Ca3Ag2Al7 (#166), (10-14) slab
functional: r2SCAN
work function: 3.37 eV

Ca2Pd5Ga4 (#69), (0 0 1) slab
functional: the study of adsorption in the RPA (on RPBE's orbitals and structures)
energy of CO on one atom less that at its best other site, in the RPA: -0.03 eV